According to DFT-PBEsol, Ba2TiOS3 (Immm) has a K0 of 75 GPa.
According to MACE-MPA-0 (machine-learned potential), BaGe7P12 (R-3) has a K0 of 48 GPa.
At the SOGGA level, Cs2MgGe (Cmcm) shows a K0 of 13 GPa.
According to PET-OMAD-S (machine-learned potential), Li3Y3Pd2PtSi3 (Imm2) has a K0 of 101 GPa.
According to SevenNet-0+D3(BJ) (machine-learned potential), YSeF (C2/m) has a K0 of 64 GPa.
At the N12 level, AgCu2PS4 (I-42m) shows a K0 of 76 GPa.
According to DFT-PBEsol, intermetallic Ni7Hg (Fm-3m) has a K0 of 205 GPa.
At the DFT (r2SCAN) level, Ba3SiAlSn2 (Imm2) shows a K0 of 35 GPa.
At the EAM (force field) level, intermetallic Ag2Cu5 (R-3m) shows a K0 of 144 GPa.
According to PET-OMat-S (machine-learned potential), Ga2Al4As5P (P3m1) has a K0 of 66 GPa.
According to MACE-MPA-0 (machine-learned potential), intermetallic PtPdFe3 (I4mm) has a K0 of 170 GPa.
At the SevenNet-l3i5 (machine-learned potential) level, intermetallic TaNb2Mo8 (C2/m) shows a K0 of 241 GPa.